the gas-phase dissociation tBu-dad⁻ → (CH3)3CNCHCNC(CH3)3 + H⁻ (parent molecule: 1,4-di-tert-butyl-1,4-diazabutadiene) was studied in ωB97M-V//ωB97X-D3(BJ) (remark: not checked against measurements), where its E_diss at 0 K equals 3.39 eV.